Simulation summary

Within PBEsol, Cr-doped Σ3 (111)[1-10] symmetric tilt grain boundary in bcc Mo (solute coverage of one atom per 0.69 nm²) (remark: the same calculation in r2SCAN missed its lab check) is found to have a segregation energy from a substitutional site in bulk Mo (negative if bound) (most stable site) of -0.66 eV.